Computed values

TiSi$_{3}$O$_{8}$ (space group P3m1, No. 156), at the lattice parameters of GeSi$_{3}$O$_{8}$
functional: DFT-r2SCAN
computed band gap: 4.9 eV